hexagonal La2O3 (P-3m1), vanadium dopant on a La site, spin magnetic moments of 1 and 2 μB in charge states +1 and 0, respectively | DD-r2SCAN (remark: from an extrapolated curve; such barriers missed their lab check, and real ones can be far lower) | classical barrier for electron capture at charge state +1 (configuration-coordinate diagram): 0.31 eV
amorphous In-Zn oxide (In:Zn = 1:5), Zn atom (bonded to 4 O; 3.70 Å from the defect) at interstitial H (charge -1; as a hydroxyl; nearest metals Zn at 2.5 Å, Zn at 2.5 Å, Zn at 2.6 Å, Zn at 2.7 Å and In at 2.9 Å) | r²SCAN (remark: not checked against measurements; a learned potential made the glass; it may ionize in a larger cell; metals trap two of the electrons, and in HSE06 such forms are almost never as stable as charge +1; includes a lasting rearrangement of the glass; without the cell's charged background, about 0.2 eV higher per unit of positive charge; with the core hole its sign may differ) | initial-state Zn 1s binding energy relative to the average for zinc in the defect-free film: 0.49 eV | initial-state ΔBE(Zn 1s) vs. the same atom without the defect: 0.20 eV
amorphous phase of In-Ga-Zn-O with 2:1:3 cation stoichiometry, In atom (bonded to 5 O and 1 H; to 6 O without the defect; 2.00 Å from the defect) at an O vacancy holding one H (charge -1; as H on metal; the missing O was bonded to 2 In and 2 Zn; nearest metals In at 2.2 Å, In at 2.3 Å, Zn at 2.4 Å, Ga at 2.9 Å and Zn at 3.0 Å) | HSE06 on r2SCAN geometries (remark: such values missed their lab check, which had only other elements; a learned potential made the glass; it may ionize in a larger cell; metals trap two of the electrons, and in HSE06 such forms are almost never as stable as charge +1) | indium-115 quadrupolar coupling C_Q: -179 MHz
α-quartz SiO2 (P3221), C on O's site next to Zr on Si's site, charge +1, spin 1/2, about C1 symmetry, nucleus: Si with 3 O at 1.60 to 1.72 Å and 1 C at 1.82 Å, 1.82 Å from the atom with the most spin | PBEsol on HSE06 geometries (remark: a lower, rearranged state exists; the isotropic part lacks core polarization) | isotropic HFCC of ²⁹Si: 17.3 MHz | b(²⁹Si) (A∥ = a + 2b): -3.34 MHz
a Ga vacancy with added 3 H near the interface of Al2SiO5 on GaN(0001), 3.5 Å into the GaN from interface 1, the Ga face, (0001), of GaN against Al2SiO5 | HSE (remark: one site in one model; not checked against measurements) | binding energy (positive if bound) relative to 3 separate atoms of interstitial H 5.1 Å into the GaN (Fermi level at the CBM of GaN): 8.78 eV
bare Al(111), ordered monolayer of the phosphonic acid C4H11O3P (R-PO(OH)2 → RPO3* + H2, R = butyl), 4.15 molecules per nm², 2 per cell | rev-vdW-DF2 (remark: not checked against measurements; a thicker slab binds a little more weakly) | ΔE_rxn per molecule (vs uncoated surface + gas, negative if favourable): -3.47 eV | areal reaction energy ΔE/A (uncoated surface and gas as reference, ΔE < 0 favorable): -14.4 eV/nm²
the gas-phase ligand exchange Cu(acac)2 + AlI3 → Cu(acac)I + Al(acac)I2, acac: acetylacetonate | r2SCAN-D4//ωB97X-D3(BJ) (remark: not checked against measurements) | H(products) − H(reactants) at 298 K: -151.3 kJ/mol
additional calcium atom in the amorphous Al3O3N matrix, q = +2, mean over supercells | HSE06 on r2SCAN geometries (remark: not checked against measurements; a learned potential made the glass; the glass settles at the lowest site, which raises the barrier) | Em for migration 10 Å away from the lowest-energy site: 2.98 eV
ordered Hf0.5Zr0.5O2 (Pc), Mg dopant on a Hf site complexed with a Ta dopant on a Hf site (Mg_Hf–Ta_Hf), polar orthorhombic phase, Hf and Zr in alternate (001) planes, charge -1, atom: Mg with 7 O at 2.05 to 2.49 Å, part of the defect | HSE06 ΔSCF on r2SCAN geometries (remark: such values missed their lab check, which had only other elements; the frozen core may make Mg's shifts 10 to 20% too large) | Mg 2p XPS chemical shift vs. Mg on the Hf site (q = -2): 0.23 eV
Ru(0001) surface with a 1/4 ML p(2×2) oxygen adlayer in hcp hollow sites, O atom (bonded to H and Si, and to Ru of the surface; donating an H bond to O) of intact adsorbed SiMe3(OH), adsorbed at a surface density of 0.99 × 10¹⁴ per cm² | r2SCAN ΔSCF on r2SCAN+rVV10 geometries (remark: its lab check passed, but had no case like this) | O 1s core-level binding energy (CLBE, Fermi-level reference, aligned to one measured peak): 532.36 eV
monoclinic ZrO2 (P21/c), Ge on Zr's site next to Sc on Zr's site, charge 0, spin 1/2, about C1 symmetry, nucleus: Zr with 7 O at 2.08 to 2.22 Å, 3.17 Å from the atom with the most spin | HSE (remark: a lower, rearranged state exists) | quadrupole interaction constant eQV_zz/h for zirconium-91: -24.7 MHz | nuclear quadrupole coupling asymmetry η: 0.65 | spin density integrated over the atom's Voronoi cell: -0.005 electrons | l = 0 projected spin population in the atom's PAW sphere: -0.001 electrons | Nd↑ − Nd↓ in the atom's PAW sphere: -0.004 electrons
third transition state in the aqueous cleavage of the Si-Si bond of Si(OH)2-Si on an edge of a ten-atom cage cut from silicon and capped with H, as on a (100) face (a cluster model of silicon) by NH2O⁻, 3 further explicit waters, etchant at 1 mol/L, associative path; at this point: H transfer | ωB97M-V/SMD//B3LYP-D4 | intrinsic atomic orbital (IAO) charge on the Si center: 1.53 e | charge of the departing Si atom in the intrinsic atomic orbital basis: -0.16 e